formula, symmetry, theory, K_0 [GPa]
tetragonal Co-Ni-Cu compound CoNiCu₂, No. 119, PBEsol, 198
tetragonal Zr₄Ta₄Si₃Ge, No. 107, PBEsol, 167
cubic Li-Rh-In compound LiRhIn₂, No. 225, PBEsol, 105
rhombohedral Hf-Mo compound HfMo₄, No. 166, PET-OMat-S (machine-learned potential), 212
Sr3CaSe8, P2, PET-OMat-S (machine-learned potential), 32
rhombohedral Ti-Co-Cu compound Ti₂Co₃Cu, No. 166, SevenNet-l3i5 (machine-learned potential), 187
rhombohedral InGaAl₃P₅ (indium gallium aluminum phosphide), No. 160, PBEsol, 82
Ba4SeSH4, Cmmm, PET-OMat-S+D3(BJ) (machine-learned potential), 36
rhombohedral NaGeAs, No. 160, LDA, 40
tetragonal Co₄Al₃GaGe₄ (cobalt aluminum gallium germanide), No. 107, PBEsol, 135
triclinic Cu₂InBTe₃Se, No. 1, PBEsol, 65
SrLu2S4, Fd-3m, MACE-MPA-0 (machine-learned potential), 58
triclinic Cs₃KH₄O₄, No. 1, SevenNet-0 (machine-learned potential), 21
tetragonal W-Ru-Cu-Al compound W₂Ru₂CuAl₃, No. 99, PET-MAD-S 1.6 (machine-learned potential), 169
K3InNb2O8, P-3m1, PBEsol, 46
hexagonal Ni-In-Bi compound NiInBi, No. 186, PBEsol, 72